[MACE-MPA-0 (machine-learned potential)] ZrRuFeSn(110) [F-43m], 6.7 Å film: surface energy = 1.6 J/m²
[HISS] Ga3Al2P4Sb [Imm2], (010) surface, 7.9 Å film (remark: doubtful: it includes the strain energy of another functional's geometry): surface energy = 0.9 J/m²